Calculated properties

PBEsol on HSE06 geometries gives Se on Si's site in diamond cubic Si (space group Fd-3m) (charge +1, spin 1/2, about Td symmetry, nucleus: Si with 4 Si at 2.36 Å, 5.92 Å from the atom with the most spin, mean of 24 alike) (remark: the isotropic part lacks core polarization) an isotropic ²⁹Si hyperfine parameter A_iso of -3.31 MHz and a b(²⁹Si) (A∥ = a + 2b) of -0.07 MHz.